ωB97X-D3(BJ) run on gaseous YCl2(NHtBu)⁺, doublet, rearranged, cation of: (tert-butylamido)dichloroyttrium finished: stockholder (Hirshfeld) charge on Y = 0.90 e, Hirshfeld net atomic charge on each chlorine = -0.23 e, unpaired spin population on yttrium from Hirshfeld analysis = 0.03, Hirshfeld Nα − Nβ for each Cl atom = 0.01
ωB97X-D3(BJ) run on protonolysis reaction TaBr5(g) + H2O2(g) → Ta(OOH)Br4(g) + HBr(g) finished: r(Ta–Br) of the reacting bond in the first reactant = 2.46 Å, Mayer bond order of the reacting Ta-Br bond in the first reactant = 1.15, Hirshfeld partial charge on the Ta atom of the first reactant = 0.48 e, d(H–O) of the reacting bond in the second reactant = 0.97 Å, MBO of the reacting H–O bond in reactant 2 = 0.98
HSE06 run on low quartz (silicon(IV) oxide), hafnium–carbon defect pair (Hf_{Si}–C_{Si}), charge +1, spin 1/2, about C1 symmetry, nucleus: Si with 4 O at 1.60 to 1.62 Å, 3.38 Å from the atom with the most spin finished: net spin within the atom's Voronoi cell = 0.000 electrons
PBEsol ΔSCF on r²SCAN+rVV10 geometries run on hydroxyl-terminated hexagonal La2O3(0001) with a surface OH density of 10.0 nm⁻², O atom (in C3H8AlO2; bonded to H and Al; accepting an H bond from O) of the adsorbed product of the step O-AlMe(OiPr)* + H2O → O-Al(OH)(OiPr)* + CH4 (earlier: AlMe2(OiPr) monomer binds at O-H and loses Me as CH4), adsorbed at an areal density of 0.83/nm² (remark: its lab check passed, but had no case like this; one of several forms of this termination; the surface is metastable, as it has a lower form; the substrate's O line converged slowly; the product may have lower forms; a little less sure, as it converged slowly) finished: binding energy offset of the oxygen 1s photoemission peak from the substrate's own peak = 3.44 eV
r²SCAN ΔSCF on r²SCAN+rVV10 geometries run on pristine GaAs(110), C atom (bonded to 3 H and N; one of 2 alike) of intact adsorbed HNMe2, adsorbed at an areal density of 0.74/nm² (remark: not checked against measurements) finished: core-level C 1s binding-energy shift relative to C bonded to 3 H and N in gaseous HNMe2 = -0.25 eV, initial-state part of the C 1s shift (relative to C bonded to 3 H and N in gaseous HNMe2) = 1.57 eV, final-state (screening) part of the C 1s shift (relative to C bonded to 3 H and N in gaseous HNMe2) = -1.82 eV
transition-state theory on RPBE with r²SCAN+rVV10's prefactor run on O_1 on Al(110) (remark: the same calculation in r2SCAN+rVV10 missed its lab check on barriers) finished: per-path rate constant for hopping in the lowest-barrier direction at 25 °C = 0.80 s⁻¹, per-path rate constant for hopping in the lowest-barrier direction at 100 °C = 340 s⁻¹, per-path rate constant for hopping in the lowest-barrier direction at 250 °C = 340000 s⁻¹, per-path rate constant for hopping in the lowest-barrier direction at 400 °C = 1.5e+07 s⁻¹
LDA run on Mg-substituted rocksalt SrO (4 Mg_Sr per 16-f.u. cell), one SQS realization, zero-stress geometry, s.g. P1, a ≤ b ≤ c in pseudocubic notation (remark: the same calculation in r2SCAN+rVV10 missed its lab check) finished: polar soft-mode frequency ωSM along a = 72 1/cm, frequency of the b-polarised soft phonon = 227 1/cm, soft-mode frequency along the c axis = 65 1/cm, relative contribution of the soft mode to the lattice dielectric constant along a = 0.18, soft-mode fraction of the ionic dielectric constant along b = 0.10, c-axis soft-mode contribution normalized to the c-axis ionic dielectric constant = 0.10
HSE06-D3//r²SCAN+rVV10 run on SiH2(NEt2)2 adsorbed on hydroxylated β-Ga2O3(010), with 5.8 terminal OH and 5.8 bridging OH per nm², coverage 0.49 per nm², reacted: split into SiC8H21N2 (on O) and H (on Ga), 1 Si-H bond opened (remark: not checked against measurements; other products may be lower) finished: reaction energy for chemisorption from the gas, with reaction at the surface (negative = exothermic) = -1.37 eV
RPBE run on Al at the coincidence interface of Mo(110) with Ti(0001), one solute atom per 1.05 nm², matched at 15:14 surface cells, rotated by 0.4°, Ti strained by 1.4% and -0.6% (remark: not checked against measurements; an idealized interface, with no sites tried inside the Ti; the partner has distorted; a lower, rearranged form isn't counted; may depend strongly on the coverage) finished: ΔE_seg for the most stable segregation site, bulk Mo substitutional reference (negative = attractive) = -0.34 eV
collision-limit rate theory on CCSD(T)//ωB97X-D3(BJ) run on protonolysis reaction Nb(OH)3F2(g) + H2O(g) → Nb(OH)4F(g) + HF(g) (remark: the same calculation in ωB97M-V missed its lab check on rates; no saddle was found, and the real rate may be far lower) finished: log10 of an upper bound on the high-pressure-limit rate coefficient in cm³ molecule⁻¹ s⁻¹ at 100 °C = -14.7, log10 of an upper bound on the high-pressure-limit rate coefficient in cm³ molecule⁻¹ s⁻¹ at 200 °C = -13.6, log10 of an upper bound on the high-pressure-limit rate coefficient in cm³ molecule⁻¹ s⁻¹ at 300 °C = -12.9, log10 of an upper bound on the high-pressure-limit rate coefficient in cm³ molecule⁻¹ s⁻¹ at 400 °C = -12.4
r²SCAN+rVV10 run on a shorted capacitor of polar (Pca21) HfO2 (001) between Cr(110) electrodes, 8 cation planes thick, bcc Cr strained to fit the film, abrupt single-domain model, polarization counted from cubic fluorite, at the interface that the polarization points away from (remark: not checked against measurements; the electrode is strained by up to 5.4%) finished: area-normalised count of contacts from film oxygen to electrode chromium = 22.9 per nm², minimum distance between O in the film and Cr in the electrode = 1.90 Å, average length of interfacial contacts between O atoms of the film and Cr atoms of the electrode = 2.03 Å, area-normalised count of contacts from film hafnium to electrode chromium = 30.6 per nm², minimum distance between Hf in the film and Cr in the electrode = 2.86 Å, average length of interfacial contacts between Hf atoms of the film and Cr atoms of the electrode = 3.27 Å
HSE06 ΔSCF on r²SCAN+rVV10 geometries run on OH-terminated amorphous HfO2 (6.7 OH nm⁻²), N atom (bonded to 2 C and Al, and to Hf of the surface) of intact adsorbed Al(NMe2)3, adsorbed at an areal density of 0.84/nm² (remark: not checked against measurements; one small patch, and a learned potential made the glass; at best metastable, as a reacted form is lower) finished: N 1s binding energy shift relative to N bonded to 2 C and Al in gas-phase Al(NMe2)3 = -0.48 eV
HSE06 run on c-boron nitride, vacancy–oxygen defect pair (Va_{B}–O_{N}), charge 0, spin 1, about C3v symmetry, nucleus: B with 4 N at 1.56 Å, 2.88 Å from the atom with the most spin, mean of 6 alike (remark: in a test radical the isotropic part was over 25% off the all-electron value) finished: smallest-magnitude principal value of the ¹¹B hyperfine tensor = -0.23 MHz, intermediate-magnitude principal value of the ¹¹B hyperfine tensor = -1.26 MHz, largest-magnitude principal value of A(¹¹B) = -1.40 MHz, core-polarization correction to the ¹¹B Fermi-contact hyperfine coupling = 0.10 MHz
RPBE run on migration of Ru along a Σ3 [1-10](112) symmetric tilt grain boundary in fcc-Cu (remark: the same calculation in r2SCAN missed its lab check) finished: Em(Ru_Cu–V_Cu) along [1-10] = 0.61 eV, Em(Ru_Cu–V_Cu) along [11-1] = 0.96 eV, Ru interstitial(cy) migration barrier along [11-1] = 0.85 eV
rev-vdW-DF2 run on the reaction Rh(acac)(cod)* → Rh(cod)* + acac* on Rh(211) precovered with 7.9 NH per nm², 1.78 nm² cell, acac: acetylacetonate, cod: 1,5-cyclooctadiene finished: length of the breaking Rh-O bond in the transition state = 2.62 Å, TS imaginary mode frequency with a frozen slab (absolute value) = 57 1/cm, net Bader charge on the adsorbate in the activated complex = -0.28 e, ΔE_ZPE‡ for the forward reaction = -0.05 eV
DLPNO-CCSD(T)/CBS//B3LYP-D4 plus ωB97M-V/SMD solvation run on Si-C bond rupture in the SiF3-C2H5 model cluster by acid hydrolysis with H3O⁺(aq), representing a pristine or plasma-processed low-k film, 3 additional explicit H₂O, etchant at 1 mol L⁻¹, associative reaction path (remark: this method missed its lab check; probably too high, as the hydronium must stay beside the bond) finished: complexation free energy at 25 °C (reactant complex minus separated reactants) = 37.6 kJ mol⁻¹, ΔG(separated reactants → intermediate adduct) at 25 °C = 73.9 kJ mol⁻¹, Gibbs energy of the second transition state relative to the separated reactants (Si-O forms, Si-C breaks and 3 H transfers, 25 °C) = 195.4 kJ/mol, Gibbs free energy change from the separated reactants to the product complex at 25 °C = -31.8 kJ mol⁻¹
PBEsol run on cobalt metal (space group Fm-3m), [010]-oriented step edge on the (100) face, vicinal (301), 5.2 Å terraces, step height 1 ML, no reconstruction, Co site with CN = 11 for r_cut = 2.94 Å finished: outward relaxation perpendicular to the vicinal surface relative to the bulk-terminated position = 0.03 Å, average relative bond-length change Δd/d_bulk = -0.8 %, occupied d-band center relative to the Fermi level = -2.33 eV, atomic magnetic moment = 1.65 Bohr magnetons
PBEsol run on moly disilicide, [1-10]-oriented step edge on the (110) face, unreconstructed single-height step, C11b lattice, vicinal (3 3 -2) slab with 11.7 Å terraces, edge termination ranked second in PBEsol energy at midway μ, least coordinated atom Si (5 neighbours), stoichiometric, mean over Si sites with coordination 9 within 3.13 Å finished: outward relaxation perpendicular to the vicinal surface relative to the bulk-terminated position = 0.09 Å, average relative bond-length change Δd/d_bulk = 0.8 %
HSE06 ΔSCF on r²SCAN+rVV10 geometries run on bare α-Al2O3 (0001) substrate, N atom (bonded to 2 C and Si, and to Al of the surface; one of 2 alike) of intact adsorbed SiH2(NMe2)2, adsorbed at an areal density of 0.73/nm² (remark: its lab check passed, but had no case like this; partly dissociated, with a bond stretched by over 18%; a bond of the surface opens) finished: BE(N 1s) relative to E_vac of the surface prior to adsorption (single-line experimental calibration) = 403.79 eV
LAK with a full core hole on r²SCAN geometries run on underdense amorphous InGaZnO4 of density 4.75 g/cm³, O atom (neighbours Ga at 1.86 Å (which has 4 O), Ga at 1.87 Å (4 O), In at 2.17 Å (5 O); 2.55 Å from the defect) at an O vacancy (charge +2; the missing O was bonded to 3 In and 1 Ga; nearest metals In at 2.0 Å, In at 2.2 Å, Ga at 2.4 Å, In at 2.8 Å and Zn at 3.6 Å), broadened by 1 eV, energy scale aligned to the experimental peak of ZnO (remark: such values missed their lab check; a learned potential made the glass; includes a lasting rearrangement of the glass) finished: E_onset (O K-edge, σ = 0.25 Mb) = 532.36 eV, center of mass of the O K-edge XAS spectrum between 528 and 548 eV = 538.58 eV, 1st peak energy in O K-XANES (of 3 peaks) = 534.1 eV, energy of the 2nd of 3 maxima in the oxygen K-edge X-ray absorption spectrum = 536.3 eV, O K-edge photoabsorption peak location (no. 3 of 3) = 543.9 eV
HSE06 run on Al4Sb3As (space group P-43m), substitutional gold impurity at the aluminum site, alloy with ordered site occupancies (remark: spin-orbit coupling matters here, and is left out; less sure for a partly filled d or f shell) finished: acceptor ionization energy (−/0) = 0.43 eV, (−/0) charge transition level below the CBM = 0.99 eV, (2−/−) charge transition level above the VBM = 0.89 eV, (2−/−) charge transition level below the CBM = 0.53 eV
HSE06 run on oxygen vacancy (V_O) close to the interface of arsenic-terminated In0.5Ga0.5As(001) with Al2O3, 1.8 Å into the amorphous Al2O3 from interface 1, the upper (001) face of In0.5Ga0.5As terminated in arsenic, at a site bonded to 4 aluminum atoms (remark: one site in one model; one charge is only metastable; the glass itself may hold the carrier; this method missed its lab check) finished: vertical transition level relative to the valence band maximum of In0.5Ga0.5As, q = -2 → -1 = 0.37 eV, lattice relaxation energy following the vertical -2 → -1 transition = 0.53 eV, mass-weighted atomic displacement on charge capture or emission, ΔQ (-1/-2) = 4.1 amu^½ Å
PBE0-D3(BJ)/SMD//B3LYP-D4 run on aqueous-phase reaction of H2O with Ge(GeH3)(OH)F-GeH3 (Ge cluster model) that breaks the Ge-Ge bond, microsolvated by 3 additional waters, in pure water, associative channel (remark: this method missed its lab check) finished: complexation free energy at 25 °C (reactant complex minus separated reactants) = 11.2 kJ mol⁻¹, Gibbs energy change from the separated reactants to the first intermediate (adduct) at 25 °C = 68.3 kJ mol⁻¹, G_rel of the second TS (Ge–Ge bond rupture, 25 °C, zero at the isolated reactants) = 133.1 kJ mol⁻¹, Gibbs free energy change at 25 °C from the separated reactants to the second intermediate, with the bond broken and a new group bonded to the central atom = 127.5 kJ mol⁻¹, Gibbs free energy change from the separated reactants to the product complex at 25 °C = 20.0 kJ mol⁻¹
r2SCAN run on diamond cubic Si (space group Fd-3m), Bi on Si's site next to Se on Si's site, net spin 0 μB at charge +1 and 1 μB at charge 0 (remark: it has rearranged away from the named sites; such values missed their lab check) finished: ΔE_rel at q = +1, initial geometry q = 0 = 0.04 eV, electron–phonon coupling strength (Huang–Rhys factor) in charge state +1, from the geometry of charge state 0 = 1.9, effective vibrational quantum ħΩ at charge +1 along the generalized coordinate Q between charge states +1 and 0 = 22 meV, ΔE_rel at q = 0, initial geometry q = +1 = 0.04 eV, electron–phonon coupling strength (Huang–Rhys factor) in charge state 0, from the geometry of charge state +1 = 1.8, effective vibrational quantum ħΩ at charge 0 along the generalized coordinate Q between charge states +1 and 0 = 21 meV
G₀W₀@r²SCAN + r²SCAN relaxation energies run on orthorhombic yttrium(III) fluoride (space group Pnma), interstitial phosphorus atom (remark: a lower state may be missing; the carriers may be the host's own; a charge may not be stable; the host's gap may be too narrow; not converged with the cell's size; not checked against measurements) finished: (4−/3−) charge transition level above the VBM = 11.22 eV
HSE06 on r²SCAN geometries run on amorphous In-Ga-Zn oxide (In:Ga:Zn = 1:4:1), O atom (bonded to 1 In, 1 Ga and 1 Zn at 1.82 to 2.12 Å), defect-free, quenched sample 5 (remark: such values missed their lab check; a learned potential made the glass) finished: oxygen-17 quadrupolar coupling C_Q = 5.45 MHz
r²SCAN+rVV10//rev-vdW-DF2 run on reaction ZrCp2Cl2* → Zr(cyclo[CCHCHCHCH])CpCl2* + H* on Si-terminated ZrSi2(021) (axes c < a < b) (remark: the same calculation in rev-vdW-DF2 missed its lab check; the barrier may be far too high, as the path may not begin at the reactant's lowest pose) finished: forward activation barrier from the adsorbed reactant = 1.17 eV, saddle-point energy with respect to the gaseous reactant = 0.08 eV
r²SCAN on HSE06 geometries run on wurtzite aluminium nitride, silicon–beryllium defect pair (Si_{Al}–Be_{Al}), charge +1, spin 1/2, about Cs symmetry, nucleus: N with 4 Al at 1.89 Å, 2.89 Å from the atom with the most spin finished: ¹⁴N nuclear quadrupole coupling constant = 0.23 MHz, net spin within the atom's Voronoi cell = 0.050 electrons
RPBE run on interphase-boundary diffusion of Ag along the coincidence-matched Cu(111)/Ru(0001) interface, near-coincidence match 13:12, rotated through 16.1°, Ru layer strained in plane by -2.7% and -2.7% (remark: the same calculation in r2SCAN missed its lab check; an idealized interface) finished: total activation energy for diffusion along [-101] = 1.40 eV, total activation energy for diffusion along [1-21] = 1.40 eV, activation energy difference relative to bulk diffusion, along the easiest direction = -0.15 eV, lowest grain-boundary diffusion activation energy relative to bulk, including the segregation energy = -0.24 eV
r2SCAN run on C replacing O, plus added H, near the interface of an amorphous HfO2 layer on amorphous In3GaZn2O8, 2.5 Å deep in a-In3GaZn2O8, measured from interface 1 (remark: one site in one model; shallow levels aren't counted; the passivant doesn't stay bonded at the defect; includes a wider rearrangement of the stack; its depth differs with its charge) finished: charge state stable throughout the band gap of amorphous In3GaZn2O8 = 7 e
r2SCAN run on rutile TiO2 (space group P42/mnm), Au on Ti's site, net spin 0 μB at charge -1 and 1 μB at charge -2 (remark: depends on the cell's size; the host also self-traps holes; a lower state was found; such values missed their lab check) finished: full width at half maximum of the emission band at 0 K for hole capture at charge -2 = 0.55 eV
HSE06 at r²SCAN's lattice run on zinc-blende indium monophosphide (space group F-43m), silicon–oxygen defect pair (Si_{In}–O_{P}), charge +2, Cs symmetry, local vibrational mode: the 2nd highest of 7 found about its light atoms, an asymmetric P-Si-P stretch (remark: the defect has a further local mode, which wasn't calculated) finished: harmonic vibrational frequency (64-site supercell, single k-point) = 434 1/cm